Computed values

[Zr(C$_2$H$_5$O$_7$P$_2$)(OH)(H$_2$O)$_4$](aq), dodecahedral, singlet, ligand bound by 3 phosphoryl O, protonated at alcohol O and phosphoryl O; ligand, in any protonation state: 1-hydroxyethane-1,1-diphosphonate by B3LYP-D4/C-PCM with 12 explicit outer waters => mean bond length from Zr to the ligand's phosphoryl O 2.208 Å, mean bond length from Zr to hydroxide 2.067 Å, mean bond length from Zr to water 2.299 Å, number of hydrogen bonds donated to the outer waters 6, number of hydrogen bonds accepted from the outer waters 8